Q: What does r²SCAN+rVV10 give for the reaction MoCl5 → MoCl4* + Cl* at a full inhibitor layer of butanal (bound by butanal → C4H7O* + ½ H2; 4.0 per nm²), less one molecule per cell, on bare W(110) (1.48 nm² cell) (remark: not checked against measurements; other bonds change too; the inhibitors move aside, over an unknown barrier)?
A: The transition-state energy (relative to the separated reactants) is -3.88 eV, the activation barrier (from the adsorbed state) is 0.78 eV, the shift of the transition-state energy by the inhibitor (inhibited less uninhibited surface, each at its best site) is 2.88 eV and the reaction energy (from the separated reactants to the adsorbed products) is -3.86 eV.

Q: What does rev-vdW-DF2//r²SCAN+rVV10 give for the reaction O-H* + SiHCl3 → O-SiCl3* + H2 on a-Al$_2$O$_3$ (7.2 OH/nm²) (A = 1.11 nm² per cell) (remark: r2SCAN+rVV10 missed its lab check on barriers; a higher saddle may lie on the way; one patch of a glass that a learned potential made; other bonds change too; the slab has a lower form)?
A: The transition-state energy (relative to the separated reactants) is -0.20 eV.

Task: estimate the optB88-vdW//r²SCAN+rVV10 result for the reaction HfCl4 → HfCl3* + Cl* at a full inhibitor layer of pinacolborane (bound by HBpin + H* → BC6H12O2* + H2; 3.3 per nm²), less one molecule per cell, on a-HfO$_2$ (6.7 OH/nm²) (A = 1.19 nm² per cell) (remark: not checked against measurements; one patch of a glass that a learned potential made; the top may be a constrained point on the way into the layer).
Answer: transition-state energy (relative to the separated reactants) -0.66 eV and shift of the transition-state energy by the inhibitor (inhibited less uninhibited surface, each at its best site) 1.34 eV

Q: What does r²SCAN+rVV10 give for the reaction [C7H7N]H* + Ru(EtCp)2 → [C7H7N]Ru(EtCp)* + EtCpH (Ru(EtCp)2 = bis(ethylcyclopentadienyl)ruthenium) at a full inhibitor layer of p-toluidine (bound by toluidine → C7H8N* + ½ H2; 4.0 per nm²), less one molecule per cell, on pristine Cu(111) (A = 1.48 nm² per cell) (remark: not checked against measurements; a lower path may exist; a spectator ligand has slipped on or left its metal)?
A: The transition-state energy (relative to the separated reactants) is 1.71 eV and the activation barrier (from the adsorbed state) is 2.53 eV.

Task: estimate the optB88-vdW//r²SCAN+rVV10 result for the reaction Ru(cymene)(chd) → Ru(chd)* + cymene* (Ru(cymene)(chd) = (1,3-cyclohexadiene)(p-cymene)ruthenium) at a full inhibitor layer of aniline (bound by aniline → C6H6N* + ½ H2; 4.5 per nm²) on bare TiN(100) (1.78 nm² cell) (remark: not checked against measurements; a surface atom is drawn up, over an unknown barrier; from a constrained structure, not a true saddle; its electronic state is in doubt).
Answer: transition-state energy (relative to the separated reactants) 5.11 eV, activation barrier (from the adsorbed state) 5.94 eV and shift of the transition-state energy by the inhibitor (inhibited less uninhibited surface, each at its best site) 5.49 eV

Task: estimate the ωB97M-V//r²SCAN+rVV10 result for the reaction MoOF3* + H2 → MoHF3(OH)* on amorphous MoO3 with 4.1 OH per nm² (a model of molybdenum's native oxide), carrying the product of O-H* + MoOF4 → O-MoOF3* + HF (1.46 nm² cell) (remark: not checked against measurements; from a constrained structure, not a true saddle; one patch of a glass that a learned potential made; the precursor's own reaction is doubtful).
Answer: transition-state energy (relative to the separated reactants) 2.31 eV

Task: estimate the rev-vdW-DF2//r²SCAN+rVV10 result for the reaction Ru(EtCp)2 → C14H17Ru* + H* (by C-H scission; Ru(EtCp)2 = bis(ethylcyclopentadienyl)ruthenium) at a full inhibitor layer of butylsilane (bound by SiH3(nBu) → SiC4H10* + H2; 6.3 per nm²), less one molecule per cell, on pristine Ru(0001) (A = 1.57 nm² per cell) (remark: not checked against measurements; from a constrained structure, not a true saddle; the reference layer relaxed to a lower form).
Answer: transition-state energy (relative to the separated reactants) 4.47 eV, activation barrier (from the adsorbed state) 5.07 eV and shift of the transition-state energy by the inhibitor (inhibited less uninhibited surface, each at its best site) 6.31 eV

Q: What does ωB97M-V//r²SCAN+rVV10 give for the reaction O-[C3H9Si]* + Ir(MeCp)(chd) → O-Ir(chd)* + [C3H9Si]MeCp (Ir(MeCp)(chd) = (1,3-cyclohexadiene)(methylcyclopentadienyl)iridium) at a full inhibitor layer of (dimethylamino)trimethylsilane (bound by SiMe3(NMe2) + H* → SiC3H9* + C2H7N; 0.7 per nm²) on methylated amorphous SiO2 (a model of SiOCH), with 2.8 Si-CH3 and 1.4 OH per nm² (1.45 nm² cell) (remark: not checked against measurements; a higher saddle may lie on the way; one patch of a glass that a learned potential made; the slab may have a lower form)?
A: The transition-state energy (relative to the separated reactants) is 2.80 eV and the activation barrier (from the adsorbed state) is 3.55 eV.

Q: What does optB88-vdW//r²SCAN+rVV10 give for the reaction Ru(EtCp)2 → Ru(EtCp)* + EtCp* (Ru(EtCp)2 = bis(ethylcyclopentadienyl)ruthenium) at a full inhibitor layer of aniline (bound by aniline + OH* → C6H6N* + H2O; 4.9 per nm²) on wurtzite ZnO(0001) surface hydroxylated with 5.6 OH/nm² at bridging sites (A = 1.44 nm² per cell) (remark: not checked against measurements; from a constrained structure, not a true saddle; the polar slab has an unscreened field)?
A: The transition-state energy (relative to the separated reactants) is 8.69 eV, the activation barrier (from the adsorbed state) is 9.67 eV and the shift of the transition-state energy by the inhibitor (inhibited less uninhibited surface, each at its best site) is 8.36 eV.

Task: estimate the RPBE//r²SCAN+rVV10 result for the reaction Ru(tmm)(CO)3 → Ru(tmm)(CO)2* + CO* (Ru(tmm)(CO)3 = tricarbonyl(trimethylenemethane)ruthenium) on Mo(110), with half a layer of O in threefold hollows (2×1) (1.12 nm² cell) (remark: r2SCAN+rVV10 missed its lab check on barriers).
Answer: transition-state energy (relative to the separated reactants) 1.65 eV